Calculated properties

DFT (PBEsol) run on hydroxylated monoclinic HfO2(001), with 7.6 bridging OH per nm², band of the antisymmetric Hf-O stretch of O bonded to two Hf and Mo (mixed with the skeletal bend at Mo bonded to Cl and five O; skeletal bend at Hf bonded to seven O; one mode per cell) at the reacting site before the step O-H* + O-MoO2Cl* → (O)2MoO2* + HCl (earlier: MoO2Cl2 binds at O-H and loses Cl as HCl), 1.1 nm² cell finished: bond length averaged over the stretching bonds = 2.047 Å
DFT (r2SCAN) run on amorphous InGaO_x (In/Ga = 2/1), In atom (bonded to 5 O and 1 H; to 6 O without the defect; 2.12 Å from the defect) at an O vacancy holding one H (charge +1; as H on metal; the missing O was bonded to 4 In; nearest metals In at 2.0 Å, In at 2.2 Å, In at 2.3 Å, In at 2.6 Å and In at 3.6 Å) (remark: not checked against measurements; a learned potential made the glass; without the cell's charged background, about 0.2 eV higher per unit of positive charge; with the core hole its sign may differ) finished: initial-state In 1s core-level binding energy shift relative to the In average in the defect-free film = 0.09 eV, initial-state In 1s core-level binding energy shift relative to the same atom in the defect-free structure = 0.30 eV
rev-vdW-DF2 run on hydroxylated α-cristobalite SiO2(101) (single silanols, 4.9 OH/nm²), band of the bend of OH bonded to Si (mixed with the bend of OH bonded to Mo; Mo-O stretch of O bonded to Mo; the higher in wavenumber of 2 such; one mode per cell) at the reacting site after the step O-MoOCl3* + H2O → O-MoOCl2(OH)* + HCl (earlier: MoOCl4 binds at O-H and loses Cl as HCl), 1.6 nm² supercell (remark: such values missed their lab check in r2SCAN+rVV10; the product may have lower forms) finished: harmonic vibrational frequency = 1009 cm^-1
r²SCAN+rVV10 run on hydroxylated rutile SnO2(110), with 4.7 terminal OH and 4.7 bridging OH per nm², reaction O-Sn(iPr)(NMe2)2* + H2O → O-Sn(iPr)(NMe2)(OH)* + HNMe2 (co-reactant's ligand exchange; following O-H* + Sn(iPr)(NMe2)3 → O-Sn(iPr)(NMe2)2* + HNMe2; the grafted Sn is bonded to one O of the surface), 1.29 nm² cell (remark: not checked against measurements; sensitive to the slab's thickness) finished: E_ads of the unreacted molecule (negative = bound) = -0.70 eV
r²SCAN+rVV10//rev-vdW-DF2 run on the reaction cyclo[CCHCH(O)CHCH]* + O* → cyclo[CCCHCH(O)CH]* + OH* on Rh(100) (remark: not checked against measurements) finished: reaction energy for separately adsorbed reactants and products = 0.10 eV
r²SCAN molecular dynamics run on free sheet of graphene, one impact of a neutral 15 eV Ar atom, incident along the normal, aimed at a point 0.1 Å from the highest C atom, on a line that passes 0.10 Å from C at the top and 1.36 Å from C at the top, slab at 0 K, depths below the host's highest atom, negative above it (remark: one trajectory, not a mean) finished: distance of the incident particle from the nearest target atom 1.3 fs into the simulation = 3.44 Å, distance of the incident particle from the nearest target atom 8.9 fs into the simulation = 2.80 Å, distance of the incident particle from the nearest target atom 16.8 fs into the simulation = 2.18 Å, distance of the incident particle from the nearest target atom 28.6 fs into the simulation = 1.79 Å, distance of the incident particle from the nearest target atom 70.2 fs into the simulation = 3.05 Å, distance of the incident particle from the nearest target atom 98.8 fs into the simulation = 3.51 Å
HSE06 on r²SCAN geometries run on amorphous InZnO_x (In/Zn = 1/2), O atom (bonded to 1 In and 3 Zn; 3.66 Å from the defect) at interstitial H (charge +1; as a hydroxyl; nearest metals Zn at 2.4 Å, Zn at 2.4 Å, Zn at 2.5 Å, Zn at 2.6 Å and In at 2.6 Å) (remark: such values missed their lab check; a learned potential made the glass; the sign means little, as η is near 1) finished: ¹⁷O NMR quadrupolar coupling parameter C_Q = -1.30 MHz
harmonic transition-state theory on RPBE//rev-vdW-DF2 run on H-elimination step cyclo[CH2CH2CH2CH2CHCH]* → cyclo[CH2CH2CH2CHCHCH]* + H* on an Pt(111) slab finished: log10(k1/s⁻¹), forward step, T = 200 °C = 4.0, log10(k1/s⁻¹), forward step, T = 300 °C = 5.5, log10(k1/s⁻¹), forward step, T = 400 °C = 6.5, log10(k_rev/s⁻¹) at 300 °C, per site at unit coverages = 5.4, log10 of the fraction of gas-phase collisions with the surface that lead to reaction at 300 °C = -10.2
PBEsol on HSE06 geometries run on monoclinic ZrO2 (P21/c), Ga–N complex (GaZr–NO), charge +1, spin 1/2, on the O site with 3 Zr at a mean 2.09 Å, about C1 symmetry, nucleus: Zr with 7 O at 2.02 to 2.37 Å, 3.29 Å from the atom with the most spin (remark: this charge is never the stable one; the isotropic part lacks core polarization) finished: b(⁹¹Zr) (axial hf coupling, A∥ = a + 2b) = -2.40 MHz
B3LYP-D4/C-PCM run on first intermediate in the cleavage of the In–N bond of the InN cluster model InCl2(H2O)-NHIn(OH)2(H2O) by H3PO4 in aqueous solution, 3 further explicit waters, etchant at 1 mol/L, a path on which the metal first binds the new group; at this point: with the bond whole and a new group other than water on the metal finished: distance between the central In and the leaving N = 2.208 Å
r²SCAN+rVV10 on rescaled r²SCAN geometries run on Zr (P63/mmc), C–vacancy complex, C adjacent to 6 Zr (remark: not checked against measurements; a site further from the vacancy may bind it more) finished: vacancy trapping energy of interstitial carbon neglecting zero-point energy (positive when trapping is favorable) = -0.07 eV, Eb(C–vacancy) for interstitial C (positive = bound, incl. r²SCAN ZPE) = -0.07 eV
HSE06 + one-dimensional multiphonon theory run on Si, Pt–Si complex (Pt_Si–Si_i), spin-polarized, total moment 1 μB at charge state +1 and 0 μB at charge state 0 (remark: it has rearranged away from the named sites; from an extrapolated curve; such values missed their lab check badly, and real capture can be far faster) finished: direct NMP hole capture cross section, 300 K, charge state 0 = 2.1e-14 cm², direct NMP hole capture cross section, 450 K, charge state 0 = 1.6e-14 cm², Cp (300 K, direct multiphonon capture, defect charge q = 0 before capture) = 3.2e-07 cm³/s, apparent activation energy Eσ for hole capture at charge 0, from the cross-section near 300 K = -0.02 eV